| Formula | Symmetry | Functional | Optical absorption per unit volume of a small spherical particle in water between 400 and 700 nm [μm²/μm³] | Optical absorption per unit volume of a small spherical particle in water between 700 and 1350 nm [μm²/μm³] |
|---|---|---|---|---|
| Ga3PdSr4 | Pmm2, #25 | r2SCAN | 28 | 8.2 |
| Zn3GaO4 | I-42m | r2SCAN | 3.3 | 56 |
| Zn2PdTi5 | I4/mmm, #139 | r2SCAN | 15 | 4.8 |
| CuHfGe2 | P4/nmm, #129 | r2SCAN | 14 | 4.9 |
| GaMgSc2N | P4/mmm, #123 | r2SCAN | 13 | 5.2 |
| ZnAuSr2 | Amm2, #38 | r2SCAN | 43 | 5.4 |
| V4WMo4 | I4/mmm | r2SCAN | 10 | 3.8 |
| Zn2AgMg3 | P4/mmm, #123 | r2SCAN | 6.9 | 1.5 |
| GaMg | Pmma, #51 | r2SCAN | 9.8 | 0.92 |
| Ru3HoB2 | P6/mmm, #191 | r2SCAN | 17 | 4.4 |
| Ru4YLaP4 | P4/mmm, #123 | r2SCAN | 15 | 7.3 |
| In3RhMg2 | Pmma, #51 | r2SCAN | 12 | 4.2 |
| hexagonal YPdAl | P-62m | r2SCAN | 19 | 7.0 |
| La4SiPBr2 | P2/m, #10 | r2SCAN+rVV10 | 15 | 19 |
| AlBe4Fe | F-43m, #216 | r2SCAN | 11 | 4.1 |
| Al3Rh2Hf3 | P-62m, #189 | r2SCAN | 14 | 4.1 |
| Ir2MgCa2 | Immm, #71 | r2SCAN | 19 | 6.1 |
| Cu2Mg3Ca4 | C2/m, #12 | r2SCAN | 43 | 4.0 |
| Ag6ZnIn | P4/mmm | r2SCAN | 24 | 1.7 |
| LiTa3B8 | P6/mmm | r2SCAN | 17 | 4.1 |
| MoW3Te2Se2S4 | P3m1, #156 | r2SCAN+rVV10 | 5.4 | 0.82 |
| TbIrGe2 | Immm | r2SCAN | 12 | 7.3 |
| Al6WHf | P4/mmm, #123 | r2SCAN | 7.4 | 2.8 |
| Cu3Au-type Ir3Hf | - | r2SCAN | 11 | 5.2 |
| Ag3Y2Ca | P4/mmm, #123 | r2SCAN | 38 | 6.4 |
| AgPd4Y5 | P4/mmm, #123 | r2SCAN | 34 | 8.0 |
| ordered Mg1.5Zn0.5Au | P4/mmm, #123 | r2SCAN | 6.8 | 1.5 |
| PtTi6Sb2 | P-62m, #189 | r2SCAN | 14 | 4.2 |
| Ir4La2Ge3Sb | P-4m2, #115 | r2SCAN | 16 | 5.7 |
| YIr2Ga3 | Cmcm | r2SCAN | 19 | 5.6 |
| Sc2AgSn3 | C2/c | r2SCAN | 13 | 3.8 |
| Sn2Sr3Ge2 | Immm, #71 | r2SCAN | 11 | 12 |